Computed values

crystal  system  theory  ¹¹B nuclear quadrupole coupling eQV_zz/h [MHz]  asymmetry parameter of the electric-field-gradient (EFG) tensor  net spin within the atom's Voronoi cell [electrons]  N$_s$↑ − N$_s$↓ in the atom's PAW sphere [electrons]  spin-up minus spin-down p occupation in the atom's PAW sphere [electrons]
c-boron nitride  nearest-neighbor S$_{\mathrm{N}}$–C$_{\mathrm{B}}$ pair, charge +1, spin 1/2, about C3v symmetry, nucleus: B with 3 N at 1.53 to 1.54 Å and 1 S at 1.77 Å, 3.08 Å from the atom with the most spin, mean of 3 alike  HSE06  0.65  0.23  0.006  -0.001  -0.005